Simulation summary

The (110) surface of Fe3Pt2Ni in P4/mmm (11.2 Å film) was studied in r²SCAN, where its average nearest-neighbour interatomic distance equals 2.527 angstrom, its film thickness measured between the outermost atomic centers equals 9.573 angstrom and its closest atom–atom distance equals 2.385 angstrom. Within HSE12, the (001) face of gallium monophosphide (GaP) in P4<sub>2</sub>/mnm, No. 136 (3.8 Å thick layer) is found to have a computed E<sub>g</sub>^dir of 3.339 eV. Experiment gives bulk GaP (F-43m) a smallest direct gap of 2.74 eV (gap at the Γ point). Zr4Au4Al3Ga in P-43m was studied in DD-r²SCANH, where its computed energy gap equals 0.96 eV. Cu<sub>Si</sub> in yttrium disilicide (YSi<sub>2</sub>) in P6/mmm, No. 191 (site fraction 1/16) was studied in r²SCAN, where its D(E) averaged from about 0.4 eV below to about 0.4 eV above E<sub>F</sub> equals 0.447 states/eV per atom. The (110) face of CaMgYZn in F-43m, No. 216 (10.4 Å thick layer) was studied in r²SCAN+SOC, where its E<sub>vac</sub> − E<sub>F</sub> equals 3.48 eV. Within vdW-DF-cx, a (111) film of Pd6Zn2B (about 9 Å thick (on the ordered crystal's own axes)) is found to have an E<sub>vac</sub> − E<sub>F</sub> of 4.76 eV. WPtAu in P4/nmm was studied in r²SCAN, where its computed energy gap equals 0.00 eV. Within PBEsol+DMFT, ordered Sr<sub>0.5</sub>Ca<sub>0.5</sub>NbO<sub>3</sub> in I-42m, No. 121 is found to have a largest local d moment surviving at long times in the paramagnet of 0.210 Bohr magnetons and a largest unscreened (instantaneous) d-shell local moment of 1.498 Bohr magnetons.